Simulation summary

Calculations on SnPbK₂GeTe₄ in Cm with WC (remark: doubtful: it includes the strain energy of another functional's geometry) yield a ΔEf of -0.50 eV/atom.
Calculations on AuCu₂Li intermetallic in I4̄m2 (ε_biax = +2.4% in the (110) plane, all other strains zero) with DFT (PBEsol) yield a density of states N(E) averaged over approximately EF ± 0.2 eV of 0.270 states/eV per atom, a mean Fermi speed of 9.651 10⁵ m/s, a strain energy per atom of 11.45 meV/atom and a ⟨σ∥⟩ (tension positive) of 5.556 GPa.
With PET-MAD-S 1.6 (machine-learned potential), we obtain for Al₂GaPdIr₂Ti₃ in Amm2 a minimum optical phonon frequency ω_min at the Γ point (imaginary modes negative) of 89.96 cm^-1.
With PET-OMat-S (machine-learned potential), we obtain for LaAuSnS3 in Cmcm (remark: without LO-TO splitting) a maximum zone-center phonon frequency (no LO-TO splitting) of 327 cm^-1.
With hybrid DFT (HSE06), we obtain for the lanthanum zinc hafnium arsenide LaZnHfAs₃ in P2₁/m a calculated energy gap of 0.00 eV.
With HSE06+D3, we obtain for C₂P₂O₆Te₂ in C2/c (under 6 GPa pressure) an effective mass of electrons of 0.78 m₀.
With TASK, we obtain for VPt₈ intermetallic in I4/mmm a density of states N(E) averaged over approximately EF ± 0.2 eV of 0.958 states/eV per atom.
Calculations on RbCrVCl6 in P-31c with WC yield a net spin moment of 0.67 μ_B/atom.
With hybrid DFT (HSE06), we obtain for NiAgCu₂In₂ intermetallic in P3m1 an atomic volume of 15.6 Å^3/atom.
With DFT (r2SCAN), we obtain for the zirconium titanium platinum silicide ZrTi₂PtSi₄ in Pm a minimum first-shell coordination distance d_min of Ti of 2.529 angstrom and a longest Ti–neighbour distance in the first coordination sphere of 2.809 angstrom.
Calculations on CrPSe₄ in C2/m with hybrid DFT (HSE06) yield a net spin moment of 0.45 μ_B/atom.
With TASK, we obtain for L12 Co₃Ti in Pm3̄m (-1.5% strain applied along the [111] axis) (remark: doubtful) a density of states N(E) averaged over approximately EF ± 0.2 eV of 0.773 states/eV per atom, a mean Fermi speed of 2.999 10⁵ m/s, a near-EF spin polarization of -91.12 % and a max. atomic spin moment ms of 1.259 μB.
Calculations on CsCl-type AlIr (+1.5% (111) biaxial strain) with DFT (PBEsol) yield a strain energy per atom of 8.793 meV/atom and a ⟨σ∥⟩ (tension positive) of 6.827 GPa.
With hybrid DFT (HSE06), we obtain for the indium gallium nitride In₃Ga₂N₅ in C2/m a calculated energy gap of 1.53 eV.
With DFT (PBEsol), we obtain for Fe6NO in R-3 an elastic stiffness constant C13 of 121.8 GPa, an elastic stiffness constant C33 of 271.9 GPa, an elastic stiffness constant C44 of 97.99 GPa, a max. atomic spin moment ms of 1.903 μB, a ν_VRH of 0.289 and an isotropic aggregate VP of 6.192 km s⁻¹.
With hybrid DFT (HSE06), we obtain for MoNi₇ intermetallic in P6̄m2 (-1% (0001) biaxial strain) a density of states N(E) averaged over approximately EF ± 0.2 eV of 0.556 states/eV per atom, a strain energy per atom of 2.992 meV/atom and a ⟨σ∥⟩ (tension positive) of -4.424 GPa.
Calculations on NiAgIr₆ intermetallic in P4/mmm with DFT (PBEsol) yield an atomic volume of 14.0 Å^3/atom.
With GLLB-SC, we obtain for C₁₈H₁₂F₄ in P1̄ (remark: doubtful) an effective mass of electrons of 1.15 m₀.
Calculations on Ir2CoPdSi2 in P3m1 (-1% biaxial strain in the (0001) plane) with PBEsol+DMFT yield a largest long-lived d-shell local moment in the paramagnetic state of 1.130 μB, a largest instantaneous d-electron local moment of 1.649 μB and an effective mass enhancement of 2.099.
With r²SCAN+D3(BJ), we obtain for SeOH2 in Pca21 (at 4.5 GPa) a calculated energy gap of 2.20 eV.
With PBEsol+DMFT, we obtain for MnCo₂In₃ intermetallic in P4/mmm a largest long-lived d-shell local moment in the paramagnetic state of 3.149 μB and a largest instantaneous d-electron local moment of 3.373 μB.
With DFT (r2SCAN), we obtain for TiMoAs in P-62m an atomic volume of 15.5 Å^3/atom.
Calculations on Pd₃Zn₈ intermetallic in C2/m with DFT (PBEsol) (remark: without LO-TO splitting) yield a maximum zone-center phonon frequency (no LO-TO splitting) of 207 cm^-1.
Calculations on the titanium manganese telluride TiMnTe₄ in C2/m (+1.6% (100) biaxial strain) with MS0 yield a density of states N(E) averaged over approximately EF ± 0.2 eV of 0.378 states/eV per atom, a near-EF spin polarization of 56.76 % and a max. atomic spin moment ms of 3.621 μB.